DFT results

We ran r2SCAN0 on Ba₂₄AuZr₅O₃₄(O₂) in P1, no. 1 and found that its formation enthalpy is -2.93 eV per atom.